{"formula": "cubic Cr-Ir compound CrIr7", "sg": "Fm-3m, cubic", "xc": "PET-OMat-S (machine-learned potential)", "softest optical mode frequency at q = 0 (negative if unstable) [cm^-1]": 89.11}